First-principles data

ScHfO2 in P6_3/mmc by PBEsol => formation energy -2.6 eV/atom
InAsO4 in Cmmm by LDA => formation energy -1.5 eV/atom [measured: InAsO4 (phase not stated): formation enthalpy -233.8 kcal/mol (298 K)]
Au2CuAl in P4/mmm by MS-PBEl => formation energy -0.3 eV/atom
RuNi2Si3 in P4/mmm by AM05 (remark: doubtful: it includes the strain energy of another functional's geometry) => formation energy -0.5 eV/atom